a single C adatom on Hf(0001) was studied in DFT (PBEsol) (remark: not checked against measurements; one such structure, met by chance), where its E_ads (free-atom reference) after it has entered or rearranged the surface equals -9.812 eV.
Within DFT (PBEsol), an isolated Ru adatom on Ta(110) with 25% Co in the top layer (remark: the same calculation in r2SCAN+rVV10 missed its lab check on metal adatoms; the added element's arrangement is assumed; one such structure, met by chance) is found to have an E_ads (free-atom reference) after it has entered or rearranged the surface of -8.065 eV.